α-CsPbI3 was studied in SCAN, where its hole mass (harmonic mean over directions) equals 0.142 m_e.

GaAl2AsSb2 (Pm) (+1.5% shear deformation between [010] and [100]) was studied in PBE, where its hole mass (harmonic mean over directions) equals 0.263 m_e, its energy relative to the unstrained cell equals 0.780 meV/atom and its shear stress equals 0.596 GPa.

PbSb2O6-type CaSb2O6 (P-31m) was studied in PBEsol, where its hole mass (harmonic mean over directions) equals 3.211 m_e.

Within PBE, ordered Sn0.0625Ge0.0625Si0.875 (P-4m2) is found to have a hole mass (harmonic mean over directions) of 0.210 m_e.

Cs2Pt3S2Se2 (Fmm2) ([100] axis strained uniaxially by +1.5%) was studied in PBEsol, where its hole mass (harmonic mean over directions) equals 1.008 m_e, its energy relative to the unstrained cell equals 0.762 meV/atom and its uniaxial stress, positive in tension equals 0.604 GPa.

Within GLLB-SC, TaNbO5 (Pm) (-2.25% uniaxial strain along [100], other dimensions held) (remark: doubtful) is found to have a hole mass (harmonic mean over directions) of 1.990 m_e.

SnGeSi2O8 (Pmmm) was studied in PBE, where its hole mass (harmonic mean over directions) equals 1.542 m_e, its shear modulus (Hill average) equals 129.4 GPa and its Young's modulus (Hill average) equals 324.6 GPa.

In2Ga3Al3N8 (Pm) (-3% biaxial strain in the (001) plane, other dimensions held) was studied in r2SCAN, where its hole mass (harmonic mean over directions) equals 0.681 m_e, its energy relative to the unstrained cell equals 32.28 meV/atom and its mean in-plane stress, positive in tension equals -14.91 GPa.

Within PBE, CsCdClI2 (Pmmm) (remark: doubtful) is found to have a hole mass (harmonic mean over directions) of 0.628 m_e.

CuAu-ordered Al0.5Ga0.5N was studied in PW91, where its hole mass (harmonic mean over directions) equals 0.524 m_e.

ordered Hf0.25Zr0.75O2 (Pmmm) was studied in WC (remark: doubtful), where its hole mass (harmonic mean over directions) equals 0.696 m_e.

Within PBE, LaGaBi2O6 (R3) (remark: doubtful) is found to have a hole mass (harmonic mean over directions) of 1.519 m_e.

ordered WS0.5Se1.5 (P3m1) (-3.6% isotropic strain within the (0001) plane) was studied in rev-vdW-DF2, where its hole mass (harmonic mean over directions) equals 0.684 m_e, its energy relative to the unstrained cell equals 42.47 meV/atom and its mean in-plane stress, positive in tension equals -9.990 GPa.

Within PBEsol, alpha-Cr2O3 (remark: doubtful) is found to have a hole mass (harmonic mean over directions) of 2.401 m_e.

Ba3TiO5 (I4/mcm) (P = 4 GPa) was studied in PBEsol (remark: doubtful), where its hole mass (harmonic mean over directions) equals 1.281 m_e.

NaInF4 (R-3m) was studied in LDA (remark: doubtful), where its hole mass (harmonic mean over directions) equals 3.216 m_e.